Computed values

Crystal, Space group, Method, Result, measured
tetragonal NbAlSr2O6, "P4/mmm, no. 123", SevenNet-l3i5 (machine-learned potential), elastic constant C44 96.30 GPa, -
cubic perovskite YAlO3, Pm-3m, PBEsol, elastic constant C44 152.7 GPa, -
fcc Au, -, LDA, elastic constant C44 47.40 GPa; Poisson's ratio (Voigt–Reuss–Hill average) 0.428; longitudinal sound speed in the polycrystalline material 3.315 km s⁻¹; polycrystalline transverse sound velocity 1.174 km s⁻¹; elastic-constant Debye temperature TD 155.1 K, "C44 43.6 GPa (fcc, single crystal), Poisson's ratio 0.42 (hard drawn), longitudinal speed of sound 3210 m/s (polycrystal), transverse speed of sound 1.2 km/s (approximate), Debye temperature 165 K (low-temperature value)"
tetragonal ZnCdCa2S4, "P4/mmm, no. 123", PBE, elastic constant C44 29.95 GPa; Poisson's ratio (Voigt–Reuss–Hill average) 0.263; longitudinal sound speed in the polycrystalline material 5.433 km s⁻¹; polycrystalline transverse sound velocity 3.080 km s⁻¹; elastic-constant Debye temperature TD 367.6 K, -
NbZr2O6, I4/mmm, SevenNet-0 (machine-learned potential), elastic constant C44 53.59 GPa, -
rhombohedral CuPTe2, "R-3m, no. 166", PET-OMat-S (machine-learned potential), elastic constant C44 37.41 GPa; Poisson's ratio (Voigt–Reuss–Hill average) 0.310; longitudinal sound speed in the polycrystalline material 4.034 km s⁻¹; polycrystalline transverse sound velocity 2.116 km s⁻¹; elastic-constant Debye temperature TD 251.6 K, -
CdPbSeTe, R3m, MACE-MPA-0 (machine-learned potential), elastic constant C44 15.52 GPa; Poisson's ratio (Voigt–Reuss–Hill average) 0.326; longitudinal sound speed in the polycrystalline material 2.784 km s⁻¹; polycrystalline transverse sound velocity 1.416 km s⁻¹; elastic-constant Debye temperature TD 153.1 K, -
W, Im-3m, r²SCAN, elastic constant C44 147.3 GPa; Poisson's ratio (Voigt–Reuss–Hill average) 0.293; longitudinal sound speed in the polycrystalline material 5.293 km s⁻¹; polycrystalline transverse sound velocity 2.861 km s⁻¹; elastic-constant Debye temperature TD 379.6 K, "C44 151 GPa (bcc, single crystal, 298 K), Poisson's ratio 0.278 (treated as isotropic solid), longitudinal speed of sound 5.41 km/s (polycrystal, drawn), transverse speed of sound 2.865 km/s (bcc, polycrystal, powder-sintered, density 18.780 g/cm3), Debye temperature 310 K (3-layer polytype, calorimetric, Debye curve fitted where Cm = half of 3R)"
trigonal SiS2, "P3_221, no. 154", MACE-MPA-0 (machine-learned potential), elastic constant C44 27.80 GPa; Poisson's ratio (Voigt–Reuss–Hill average) 0.247; longitudinal sound speed in the polycrystalline material 5.125 km s⁻¹; polycrystalline transverse sound velocity 2.971 km s⁻¹; elastic-constant Debye temperature TD 347.4 K, -
tetragonal Ni12PtCoMn2, "I4/mmm, no. 139", PET-OMat-S (machine-learned potential), elastic constant C44 124.0 GPa, -
tetragonal Ni7Co2Fe3, "P-4m2, no. 115", SevenNet-0 (machine-learned potential), elastic constant C44 70.91 GPa; Poisson's ratio (Voigt–Reuss–Hill average) 0.360; longitudinal sound speed in the polycrystalline material 5.137 km s⁻¹; polycrystalline transverse sound velocity 2.404 km s⁻¹; elastic-constant Debye temperature TD 361.6 K, -
tetragonal Al5P3As2, "I-4m2, no. 119", GFN1-xTB (tight binding), "elastic constant C44 44.00 GPa; Poisson's ratio (Voigt–Reuss–Hill average) 0.289; theoretical Vickers hardness (Hv, empirical model) 5.089 GPa; longitudinal sound speed in the polycrystalline material 6.244 km s⁻¹; polycrystalline transverse sound velocity 3.398 km s⁻¹; elastic-constant Debye temperature TD 405.9 K", -